First-principles data

G0W0@ωB97X-D3(BJ)//ωB97X-D3(BJ) predicts that gaseous SnCl2I2 (name: dichlorodiiodotin) (remark: not checked against measurements) has a binding energy of occupied level 8 (counted from the highest, with levels of like energy grouped) of 16.8 eV, a binding energy of occupied level 9 (counted from the highest, with levels of like energy grouped) of 21.9 eV, a binding energy of occupied level 10 (counted from the highest, with levels of like energy grouped) of 25.0 eV and a binding energy of occupied level 11 (counted from the highest, with levels of like energy grouped) of 25.5 eV.
r²SCAN predicts that N_O in the TiN(001)–m-HfO₂(010)–TiN(001) capacitor stack with 3.7 surplus O per nm² (in the m-HfO₂ dielectric, 7.3 Å from the terminating plane of the electrode at interface 1, first shell of 3 Hf, density per area 9.4×10¹³ cm⁻²) (remark: one site in one model) has a charge state at the electrode's Fermi level of -1 e, a number of Bader electrons that the electrode gains from the defect of -0.43, a Bader charge of the N atom of -1.68 e and a length of the N atom's shortest bond, to Hf of 1.980 Å.